We ran r²SCAN on Al3Pt2Ca2 (C2/m) and found that its energy of formation is -0.97 eV per atom. We ran r2SCAN+rVV10 on HgSrKSb (F-43m) and found that its mean Bader charge (K) is 0.72 e, its mean Bader charge (Sr) is 1.40 e, its mean Bader charge (Hg) is -0.49 e and its mean Bader charge (Sb) is -1.63 e.